Calculated properties

La2PPt8 [No. 38] by TPSS => theoretical Eg 0.00 eV
InMgRhZr [No. 216] by PBEsol+DMFT => largest long-lived d-shell local moment in the paramagnetic state 0.001 μ_B, instantaneous d-shell moment (maximum over sites) 1.102 μ_B